r²SCAN run on Ca4Sb2Te [I-42d, no. 122] finished: volume = 30 Å³/atom
r²SCAN run on ZrAl3-type MnPd3 finished: elongation of the equilibrium shape = 1.01, flatness of the equilibrium shape = 1, mean surface energy of the equilibrium shape = 1.59 J/m², formation energy of a 5 nm particle = -0.175 eV per atom, sphericity of the equilibrium shape = 0.93
r²SCAN run on N5Nb4 [I4/m, no. 87], aluminum at an interstitial site (Al_i) finished: volume that one added Al atom takes up = 3.1 Å³, change of the cell's net moment with one Al atom added = 0.00 μB
r²SCAN run on GaNb2Ni3 [P6_3/mmc, no. 194] finished: density = 8.96 g/cm³, energy above competing phases = 23 meV/atom, cohesive energy = 5.28 eV/atom, states at Fermi level = 0.90 per eV per atom
r²SCAN run on CuGaGeTe4 [I-4, no. 82] finished: bulk modulus = 36 GPa
r²SCAN run on Co2AlSi [Fm-3m], (331) surface finished: work function = 4.6 eV
r²SCAN run on Zn2GeSiP4 [I-4] finished: volume = 19 Å³/atom
r2SCAN, against HSE06's band edges run on BN [F-43m], Co on B's site finished: defect's donor level, below the conduction-band bottom = 4.18 eV, defect's acceptor level, above the valence-band top = 2.66 eV, defect's deepest level, from the nearer band edge = 2.66 eV, peak of the defect's emission = 2.67 eV, defect's classical barrier to capture = 3.92 eV
r²SCAN run on P15PdTb16 [Im-3m, no. 229] finished: density = 6.98 g/cm³, energy above competing phases = 21 meV/atom, states at Fermi level = 0.18 per eV per atom
r²SCAN run on Pt4Si4Y3 [Immm, no. 71], (121) facet finished: surface energy = 1.3 J/m2
r²SCAN run on V3Ru4Si [R-3m], (02-21) surface finished: work function = 4.2 eV
r2SCAN+U, scaled to measurement run on ClMg2N [R-3m, no. 166] finished: energy of Mn²⁺'s emission from r2SCAN+U = 1.94 eV